HISS predicts that NaMgAs (P-6m2) has a calculated Eg of 0.7 eV.
hybrid DFT (HSE06) gives RbNa2NbO4 (I-42m) a calculated Eg of 5.8 eV.
LDA (VWN) predicts that aluminum monoxycarbide (R-3m, No. 166) (under 3 GPa) has a calculated Eg of 0.8 eV.
MS2 predicts that RbKMg₂P₂ (P4mm, No. 99) has a calculated Eg of 2.2 eV.
hybrid DFT (HSE06) predicts that Ti₆GaSb (Pm-3, No. 200) has a calculated Eg of 0.0 eV.
hybrid DFT (HSE06) predicts that TaRuRhGa (F-43m, No. 216) has a calculated Eg of 0.0 eV.
DFT (PBEsol) gives ZnTeO₄ (P2/c, No. 13) ((010)-plane biaxial strain: +3.6%) (remark: doubtful: two programs disagree under PBEsol) a calculated Eg of 0.5 eV.
B3LYP predicts that InSbGeSe₄ (R3m, No. 160) has a calculated Eg of 1.4 eV.
MGGAC gives InNbO4 (P2/c) (at 8 GPa) a calculated Eg of 4.2 eV.
hybrid DFT (HSE06) predicts that zinc selenide (uniaxial [001] strain of +3%, laterally clamped) has a calculated Eg of 2.3 eV. When unstrained ZnSe (F-43m) is measured, the band gap is 2.8 eV (bulk).
DFT (r2SCAN) gives Pd₃Se₂ (R32, No. 155) a calculated Eg of 0.0 eV.
mBEEF gives CsLiCu₂Br₄ (I222, No. 23) a calculated Eg of 2.7 eV.